- clean amorphous InGaZnO4 surface, Zn atom (bonded to 2 C, and to O and Zn of the surface) of intact adsorbed ZnEt2, adsorbed at a surface density of 0.86 × 10¹⁴ per cm²: r²SCAN ΔSCF on r²SCAN+rVV10 geometries (remark: not checked against measurements; one small patch, and a learned potential made the glass; at best metastable, as a reacted form is lower) core-level Zn 2p3/2 binding-energy shift (relative to Zn bonded to 2 C in gaseous ZnEt2) -0.45 eV, initial-state part of the Zn 2p3/2 shift (relative to Zn bonded to 2 C in gaseous ZnEt2) 0.75 eV, final-state (screening) part of the Zn 2p3/2 shift (relative to Zn bonded to 2 C in gaseous ZnEt2) -1.20 eV
- amorphous SiO2 surface with an OH density of 4.1 nm⁻², reaction O-[C4H12NSi]* + MoCl5 → O-MoCl4* + [C4H12NSi]Cl at a full inhibitor layer of bis(dimethylamino)dimethylsilane (bound by SiMe2(NMe2)2 + H* → SiC4H12N* + C2H7N; 2.1 per nm²), less one molecule per cell,, at a gas pressure of 10 Pa, in a 1.45 nm² simulation cell: transition-state theory on rev-vdW-DF2//r²SCAN+rVV10 (remark: not checked against measurements; one patch of a glass that a learned potential made; the reference layer relaxed to a lower form; the slab has a lower form; with estimated vibrations) log10(r_net / s⁻¹) per site at 250 °C, competing reactions neglected -15.7, log10(r_net / s⁻¹) per site at 400 °C, competing reactions neglected -12.3, log10(r_net / s⁻¹) per site at 550 °C, competing reactions neglected -10.1
- isolated neutral Li–Re atom pair, lowest-energy state found, μ > 0 for Re(δ+) polarity: scalar-relativistic r²SCAN dipole moment at R = 0.125 Å 0.07 D, dipole moment at R = 0.15 Å 0.09 D, dipole moment at R = 0.2 Å 0.16 D, dipole moment at R = 0.25 Å 0.22 D, dipole moment at R = 0.3 Å 0.66 D, dipole moment at R = 0.35 Å 0.85 D
- splitting of chemisorbed SiF2I into adsorbed SiF2 and an iodine adatom on Si-terminated Mo3Si(110): rev-vdW-DF2 (remark: this method missed its lab check) reaction barrier measured from the adsorbed reactant 0.25 eV
- cassiterite (SnO2), Ti_Sn, charge-state-specific ground-state geometry: HSE06 (remark: not checked against measurements) ΔV_rel (q = +1, E_F = E_V) -3.5 Å³, relaxation volume in charge state +1 with the Fermi level at the conduction band minimum 5.3 Å³
- BPSG (Si28B6P4O75 model, Si:B:P = 14:3:2), reaction Si-O + HF → Si-F + H-O of one molecule with one Si-O bond, reaction at the bond whose TS lies lowest of those examined: PBE0-D3(BJ) on r²SCAN+rVV10 geometries (remark: barely checked against measurements; the glass is a bond-switching model; probably about 0.2 eV too low, to judge by coupled cluster on molecules) E_a (from the molecule's lowest state next to the bond) 0.91 eV
- amorphous HfO2 with 6.7 OH per nm², reaction BuNH2 → C4H10N* + H* (by N-H scission; BuNH2 = butylamine), 1.19 nm² cell, gas at 10 Pa: transition-state theory on ωB97M-V//r²SCAN+rVV10 (remark: r2SCAN+rVV10 missed its lab check on sticking probabilities; a lower path may exist; one patch of a glass that a learned potential made; with estimated vibrations) base-10 logarithm of the unimolecular rate constant from the adsorbed state in s⁻¹ at 250 °C 0.8
- SiMe3(NEt2) adsorbed on diamond(100)-(2×1), with one H on each dimer atom, undissociated, 0.99 molecules/nm²: r²SCAN+rVV10 (remark: not checked against measurements) E_ad (negative values indicate attraction to the surface) -0.58 eV